Computed values

At the at 0 K, r2SCAN level, Mg3BaGeN4 (#8) shows a maximum rij^S of 4.51 pm/V, a constant-strain n³r normalised by the permittivity along the field for the most favourable direction of 3.66 pm/V and a largest product of refractive index cubed and clamped Pockels coefficient of 57.4 pm/V.

According to at 0 K, r2SCAN+rVV10, Al2SiTe (I-42d) has a maximum rij^S of 2.66 pm/V, a largest product of refractive index cubed and clamped Pockels coefficient of 80.2 pm/V and a constant-strain n³r normalised by the permittivity along the field for the most favourable direction of 6.76 pm/V.